Pd2CuAl (Fm-3m) was studied in DFT-PBEsol, where its E_f equals -0.63 eV per atom.

GeSi4C2 (R3m) was studied in r2SCAN+D3(BJ)-ATM (remark: doubtful: it includes the strain energy of another functional's geometry), where its E_f equals 0.30 eV per atom.

Within SCAN, CaRh2O6 (P-31m) (remark: doubtful: the average over energy may be far from the value at the Fermi level itself, and can even change the other way) is found to have an electronic DOS in a window of about ±0.2 eV centered on the Fermi energy of 0.459 states/eV per atom.

YNi4GaAl2 (R-3m) was studied in DFT-HSE06, where its mean atomic volume equals 14.4 A^3/atom.